{"formula": "wurtzite AlN", "sg": "P63mc", "case": "B on Al's site next to a vacancy of Al, charge -1, spin 1, about C1 symmetry, nucleus: N with 1 B at 1.59 Å and 2 Al at 1.94 to 1.95 Å, with the most spin", "xc": "HSE06", "nitrogen-14 hyperfine interaction tensor eigenvalue closest to zero [MHz]": -3.58, "¹⁴N A-tensor eigenvalue of intermediate magnitude [MHz]": -3.89, "largest-magnitude principal value of the ¹⁴N hyperfine tensor [MHz]": 53.4, "core-polarization correction to the ¹⁴N Fermi-contact hyperfine coupling [MHz]": -19.1}
{"formula": "wurtzite gallium(III) nitride", "sg": "P6₃mc, no. 186", "case": "Fe–N defect pair (Fe_Ga–Nᵢ), charge +1, spin 5/2, about C1 symmetry, nucleus: N with 1 N at 1.25 Å, 2 Ga at 2.01 to 2.09 Å and 1 Fe at 2.03 Å, part of the defect, 2.03 Å from the atom with the most spin", "xc": "HSE06", "remark": "a state with opposed spins is lower; not HSE06's ground state", "nitrogen-14 hyperfine interaction tensor eigenvalue closest to zero [MHz]": 0.94, "¹⁴N A-tensor eigenvalue of intermediate magnitude [MHz]": -3.96, "largest-magnitude principal value of the ¹⁴N hyperfine tensor [MHz]": 10.0, "core-polarization correction to the ¹⁴N Fermi-contact hyperfine coupling [MHz]": -1.07}
{"formula": "monoclinic ZrO2", "sg": "P21/c", "case": "La on Zr's site next to N on O's site, charge +1, spin 1/2, on the O site with 3 Zr at a mean 2.09 Å, about C1 symmetry, nucleus: N with 1 O at 1.38 Å, 2 Zr at 2.18 to 2.31 Å and 1 La at 2.94 Å, part of the defect and with the most spin", "xc": "HSE06", "nitrogen-14 hyperfine interaction tensor eigenvalue closest to zero [MHz]": -6.71, "¹⁴N A-tensor eigenvalue of intermediate magnitude [MHz]": -9.56, "largest-magnitude principal value of the ¹⁴N hyperfine tensor [MHz]": 111, "core-polarization correction to the ¹⁴N Fermi-contact hyperfine coupling [MHz]": -39.8}
{"formula": "beta-trisilicon tetranitride", "case": "C–Ge defect pair (C_Si–Ge_Si), charge +1, spin 1/2, about C1 symmetry, nucleus: N with 3 Si at 1.74 to 1.75 Å, 2.79 Å from the atom with the most spin", "xc": "HSE06", "nitrogen-14 hyperfine interaction tensor eigenvalue closest to zero [MHz]": 2.35, "¹⁴N A-tensor eigenvalue of intermediate magnitude [MHz]": 2.36, "largest-magnitude principal value of the ¹⁴N hyperfine tensor [MHz]": 13.3, "core-polarization correction to the ¹⁴N Fermi-contact hyperfine coupling [MHz]": -3.44}
{"formula": "BN", "sg": "F-43m", "case": "Cr on B's site, charge -1, spin 2, about Cs symmetry, nucleus: N with 3 B at 1.50 to 1.51 Å and 1 Cr at 1.84 Å, 1.84 Å from the atom with the most spin", "xc": "HSE06", "nitrogen-14 hyperfine interaction tensor eigenvalue closest to zero [MHz]": -2.62, "¹⁴N A-tensor eigenvalue of intermediate magnitude [MHz]": -2.65, "largest-magnitude principal value of the ¹⁴N hyperfine tensor [MHz]": -3.86, "core-polarization correction to the ¹⁴N Fermi-contact hyperfine coupling [MHz]": 0.39}
{"formula": "monoclinic hafnium dioxide", "case": "Ca–N defect pair (Ca_Hf–N_O), charge 0, spin 1/2, on the O site with 3 Hf at a mean 2.08 Å, about C1 symmetry, nucleus: N with 1 O at 1.37 Å, 2 Hf at 2.28 to 2.40 Å and 1 Ca at 2.43 Å, part of the defect and with the most spin", "xc": "HSE06", "nitrogen-14 hyperfine interaction tensor eigenvalue closest to zero [MHz]": -7.67, "¹⁴N A-tensor eigenvalue of intermediate magnitude [MHz]": -11.0, "largest-magnitude principal value of the ¹⁴N hyperfine tensor [MHz]": 101, "core-polarization correction to the ¹⁴N Fermi-contact hyperfine coupling [MHz]": -36.8}